Computed values

compound, case, functional, remark, NQCC C_Q for ¹⁷O [MHz], electric-field-gradient (EFG) asymmetry η
InGaZnO₄ in a low-density amorphous state at 5.24 g/cm³, "O atom (bonded to 2 Ga and 1 Zn; 3.61 Å from the defect) at an O vacancy (charge 0; the missing O was bonded to 1 In, 1 Ga and 1 Zn; nearest metals Zn at 1.6 Å, Ga at 1.8 Å, In at 2.5 Å, Zn at 2.6 Å and In at 3.1 Å)", r2SCAN, such values missed their lab check; a learned potential made the glass, 4.81, 0.52